DFT results

Formula; Symmetry; Method; Frequency of the lowest Γ-point optical mode (negative values denote imaginary frequencies) [cm^-1]; Average high-frequency dielectric constant; Static refractive index n(0) averaged over directions
Ca₂NbN₃ (calcium niobium nitride); C2/c; DFT (PBEsol); 82.63; 6.902; 2.627